When Y5Ge3 [P63/mcm, no. 193] is calculated with r2SCAN meta-GGA, the interstitial electron count per f.u. is 0.34.
When Ti2Ir [I4/mmm] is calculated with r2SCAN meta-GGA, the interstitial electron count per f.u. is 0.19.